Pd₅Cu₂Sb (palladium copper antimonide) (space group I4/mmm, No. 139) was studied in r2SCAN meta-GGA, where its calculated band gap equals 0.00 eV.

the ordered Cd₀.₂Zn₀.₈S₀.₄Te₀.₆(112̄0) surface (space group R3m, No. 160) (8.3 Å slab) was studied in HSE06 hybrid DFT, where its calculated band gap equals 2.58 eV.